Calculated properties

r2SCAN on r2SCAN+rVV10 geometries run on freestanding Hf0.5Zr0.5O2 membrane with (100) faces and 8 cation layers, derived from the tetragonal P42/nmc polymorph, orientation given in the axes of a 3.6 × 3.6 × 5.2 Å cell, Hf planes alternating with Zr planes, 1 HCl per surface, in-plane cell area 37 Å² (remark: not checked against measurements; sensitive to the arrangement of H) finished: magnitude of the difference between its faces' vacuum levels = 0.00 eV